*Rh(CH₂CHCH₂)(CO)₂ → *Rh(CH₂CHCH)(CO)₂ + *H on Rh(211) predosed with oxygen to 7.5 atoms nm⁻², 1.07 nm² surface supercell by harmonic transition-state theory on optB88-vdW//rev-vdW-DF2 (remark: the same calculation in rev-vdW-DF2 missed its lab check on clean surfaces' barriers; the layer rearranges into a higher form than its reference, and a lower one may exist; may be too fast, as any rise to the separated fragments isn't counted) → log₁₀ of the forward rate constant kf (s⁻¹) at 200 °C 7.2, log₁₀ of the forward rate constant kf (s⁻¹) at 300 °C 8.2, log₁₀ of the forward rate constant kf (s⁻¹) at 400 °C 8.9, base-10 logarithm of the reaction probability per incident gas molecule at 300 °C, if not blocked by the layer 0.0
reaction Ru(Me-amd)2(CO)2* → Ru(Me-amd)2(CO)* + CO* on Ru(0001) precovered with 1.3 Me-amd per nm², 1.59 nm² cell, Me-amd: N,N'-dimethylacetamidinate by harmonic transition-state theory on r2SCAN+rVV10//rev-vdW-DF2 (remark: the same calculation in rev-vdW-DF2 missed its lab check on clean surfaces' barriers; the search may have missed a lower arrangement of the layer; may be too fast, as any rise to the separated fragments isn't counted) → log₁₀ of the forward rate constant kf (s⁻¹) at 200 °C 11.0, log₁₀ of the forward rate constant kf (s⁻¹) at 300 °C 11.4, log₁₀ of the forward rate constant kf (s⁻¹) at 400 °C 11.7, base-10 logarithm of the reaction probability per incident gas molecule at 300 °C, if not blocked by the layer 0.0
CF₃C(O)CC(CF₃)O(a) → CC(CF₃)O(a) + CF₃CO(a) on the iridium (100) surface by harmonic transition-state theory on RPBE//rev-vdW-DF2 → log₁₀ of the forward rate constant kf (s⁻¹) at 200 °C 3.8, log₁₀ of the forward rate constant kf (s⁻¹) at 300 °C 5.4, log₁₀ of the forward rate constant kf (s⁻¹) at 400 °C 6.5, log10 of the reverse rate coefficient in s⁻¹ per surface site at 300 °C, for unit coverages of the reacting species 1.0
cyclo[CH₂CHCHCHCHCHCHCH](ads) → cyclo[CHCHCHCHCHCHCHCH](ads) + H(ads) on Al/Cu-terminated CuAl(001) (η2 phase, axes b < c < a) by harmonic transition-state theory on r2SCAN+rVV10//rev-vdW-DF2 (remark: the same calculation in rev-vdW-DF2 missed its lab check on barriers) → log₁₀ of the forward rate constant kf (s⁻¹) at 200 °C 5.2, log₁₀ of the forward rate constant kf (s⁻¹) at 300 °C 6.7, log₁₀ of the forward rate constant kf (s⁻¹) at 400 °C 7.8, log10 of the reverse rate coefficient in s⁻¹ per surface site at 300 °C, for unit coverages of the reacting species 3.8